First-principles data

[r2SCAN+rVV10 shifted to the HSE06 gap] Sr₃P₂ (#164): n(E ⊥ c) at 589 nm = 3.53, refractive index along the c axis at 589 nm = 3.15
[r2SCAN shifted to the HSE06 gap] BaEu₂Ti₂O₇ (#139): n(E ⊥ c) at 589 nm = 1.26, refractive index along the c axis at 589 nm = 1.81
[r2SCAN shifted to the HSE06 gap] Sr4HfO6 (R-3c): n(E ⊥ c) at 589 nm = 1.90, refractive index along the c axis at 589 nm = 1.94
[r2SCAN shifted to the HSE06 gap] Ca₃P₃N₇ (#13): n (λ = 589 nm, E nearly ⊥ ab) = 2.07, refractive index n_b at 589 nm = 2.07, refractive index at 589 nm for light polarized at 3° to a = 2.13
[r2SCAN shifted to the HSE06 gap] BaCu2Si2O7 (Pnma): a-axis refractive index at 589 nm = 1.73, refractive index n_b at 589 nm = 1.78, refractive index along the c axis at 589 nm = 1.87
[r2SCAN+rVV10 shifted to the HSE06 gap] Ba₆Si₂HBr₃ (#12): refractive index at 589 nm for light polarized at 4° to a = 2.01, refractive index n_b at 589 nm = 2.43, n (λ = 589 nm, E nearly ⊥ ab) = 2.69
[r2SCAN shifted to the HSE06 gap] LaNpO2S (P3m1): n(E ⊥ c) at 589 nm = 3.00, refractive index along the c axis at 589 nm = 2.77
[r2SCAN shifted to the HSE06 gap] Fe₂Si₃ (#116): n(E ⊥ c) at 589 nm = 5.37, refractive index along the c axis at 589 nm = 6.21
[r2SCAN+U shifted to the HSE06 gap] Fe₂VO₄ (#12): refractive index at 589 nm for light polarized at 3° to a = 2.49, n (λ = 589 nm, E nearly ⊥ ab) = 2.60, refractive index n_b at 589 nm = 2.66
[r2SCAN shifted to the HSE06 gap] Ba₄ZrOs₃O₁₂ (#166): n(E ⊥ c) at 589 nm = 1.89, refractive index along the c axis at 589 nm = 2.15
[r2SCAN shifted to the HSE06 gap] BaHgBe₂F₈ (#12): refractive index n_b at 589 nm = 1.47, refractive index at 589 nm for light polarized at 16° to a = 1.48, n at 589 nm along the indicatrix axis 21° from the crystallographic c axis = 1.50
[r2SCAN+U+rVV10 shifted to the HSE06 gap] Mn₂Ti₂O₅Br₂ (#139): n(E ⊥ c) at 589 nm = 2.25, refractive index along the c axis at 589 nm = 2.17
[r2SCAN+rVV10 shifted to the HSE06 gap] CsRbCu₂Se₂ (#11): refractive index along the c axis at 589 nm = 1.90, n(589 nm) for E ⊥ bc = 2.19, refractive index n_b at 589 nm = 2.57
[r2SCAN+rVV10 shifted to the HSE06 gap] PdC6N2H18Cl2 (C2/m): n at 589 nm along the indicatrix axis 35° from the crystallographic c axis = 1.63, refractive index at 589 nm for light polarized at 32° to a = 1.71, refractive index n_b at 589 nm = 1.75
[r2SCAN+rVV10 shifted to the HSE06 gap] Gd₄Po₃S₄ (#12): refractive index n_b at 589 nm = 3.16, refractive index at 589 nm for light polarized at 42° to a = 3.26, n at 589 nm along the indicatrix axis 30° from the crystallographic c axis = 4.43
[r2SCAN shifted to the HSE06 gap] Na₄NiU₃N₈ (#12): n (λ = 589 nm, E nearly ⊥ ab) = 2.26, refractive index at 589 nm for light polarized at 4° to a = 3.18, refractive index n_b at 589 nm = 3.21